Ni2VAl intermetallic (#225)
functional: DFT (LDA)
enthalpy of formation: -0.41 eV/atom

CaMgAuSi2 (I-4m2)
functional: AM05
enthalpy of formation: -0.50 eV/atom

SrCu4Sb4 (strontium copper antimonide) (#87)
functional: DFT-r2SCAN
remark: doubtful: it includes the strain energy of another functional's geometry
enthalpy of formation: -0.07 eV/atom

ordered SnS0.5Se1.5 (#156)
functional: r2SCAN+D3(BJ)
enthalpy of formation: -0.18 eV/atom